We ran harmonic transition-state theory on rev-vdW-DF2 on the step in which adsorbed N2H4 and adsorbed O react to give adsorbed NH2NH and adsorbed OH on Mo(321) (remark: this method missed its lab check on barriers; the barrier may be too low, as DFT didn't follow the whole path) and found that its log₁₀(k_1/s⁻¹), forward step, per site with θ = 1 for each adsorbed reactant, T = 200 °C is 9.0, its log₁₀(k_1/s⁻¹), forward step, per site with θ = 1 for each adsorbed reactant, T = 300 °C is 9.6, its log₁₀(k_1/s⁻¹), forward step, per site with θ = 1 for each adsorbed reactant, T = 400 °C is 10.0 and its base-10 logarithm of the per-site reverse rate constant in s⁻¹ at 300 °C and unit coverages is 6.4.
When the reaction CH3OH* → CH3O* + H* on Ru(0001) precovered with 1.3 (EtCp) per nm² (1.59 nm² cell) is calculated with harmonic transition-state theory on RPBE//rev-vdW-DF2, the log10 k_fwd (s⁻¹) at 200 °C is 5.4, the log10 k_fwd (s⁻¹) at 300 °C is 6.6, the log10 k_fwd (s⁻¹) at 400 °C is 7.5 and the base-10 logarithm of the per-site reverse rate constant in s⁻¹ at 300 °C and unit coverages is 6.0.